Calculated properties

vdW-DF-cx predicts that TiCuSb in P6₃/mmc has an electronic DOS in a window of about ±0.4 eV centered on the Fermi energy of 0.961 states/eV per atom.
DFT (PBEsol) predicts that LaRu₂Al₂B in P4/mmm has an electronic DOS in a window of about ±0.4 eV centered on the Fermi energy of 0.410 states/eV per atom.